Ge on Si's site next to interstitial C in diamond cubic Si (Fd-3m) (charge +1, spin 1/2, about Cs symmetry, nucleus: Si with 4 Si at 2.34 to 2.36 Å, 3.31 Å from the atom with the most spin, mean of 2 alike) was studied in hybrid DFT (HSE06) (remark: sensitive to the k-mesh), where its spin density integrated over the atom's Voronoi cell equals 0.036 electrons, its s-projected spin magnetization within the atom's PAW sphere equals 0.003 electrons, its spin-up minus spin-down p occupation in the atom's PAW sphere equals 0.015 electrons and its integrated d spin density inside the atomic PAW sphere equals 0.001 electrons.

Within r2SCAN on HSE06 geometries, a native silicon interstitial in 4H-silicon carbide (P63mc, #186) (4H polytype, charge +3, spin 1/2, about C3v symmetry, nucleus: C with 4 Si at 1.88 to 1.90 Å, 4.47 Å from the atom with the most spin) (remark: this charge is never the stable one) is found to have a spin density integrated over the atom's Voronoi cell of 0.002 electrons.

Within PBEsol on HSE06 geometries, a ruthenium interstitial defect in monoclinic hafnium oxide (P21/c, #14) (charge +3, spin 1/2, about Ci symmetry, nucleus: Hf with 7 O at 2.03 to 2.22 Å, 3.83 Å from the atom with the most spin, mean of 2 alike) is found to have a spin density integrated over the atom's Voronoi cell of 0.005 electrons.